First-principles data

HSE06 ΔSCF on r2SCAN geometries gives a Zn atom (neighbours O at 2.06, 2.08, 2.26 and 2.31 Å; H at 1.67 Å; nearest metal Zn at 3.14 Å; 1.67 Å from the defect) at an O vacancy holding two H (charge 0; as two H on metals; the missing O was bonded to 2 In and 2 Zn; nearest metals Zn at 1.8 Å, Zn at 2.0 Å, In at 2.2 Å, Ga at 3.4 Å and Ga at 3.5 Å) in a-InGaZnO4 (cooling rate 270 K/ps) (remark: not checked against measurements; a learned potential made the glass; includes a lasting rearrangement of the glass) a ΔEB(Zn 2p) with respect to the pristine-film Zn average of 0.27 eV.